Simulation summary

* vacuum-separated HfO2 (-111) slab containing 6 cation layers and constructed from the monoclinic structure (space group P21/c), 2×1 cell, bare, doped with 2 Y for Hf and 1 O vacancy per 87 Å² cell, dopants in the second cation layer: one-shot HSE06 on r2SCAN+rVV10 orbitals and geometries (remark: the same calculation in r2SCAN+rVV10 missed its lab check; includes a move of the O vacancy to the surface) segregation energy from the film's middle (negative if favorable) -0.242 eV per Y
* free-standing (001) slab of polar orthorhombic (Pca21) Hf0.5Zr0.5O2 with 6 cation layers, polar axis c, Hf and Zr in alternate planes, 1×2 cell, with 2 × (OH⁻ added on the positive face and H⁺ added on the negative face), doped with 1 Y for Hf and 1 interstitial H per 53 Å² cell, dopants in the outermost cation layer at the polarization's positive face: one-shot HSE06 on r2SCAN+rVV10 orbitals and geometries (remark: the same calculation in r2SCAN+rVV10 missed its lab check; includes a lasting rearrangement of the host) segregation energy from the film's middle (negative if favorable) -1.143 eV per Y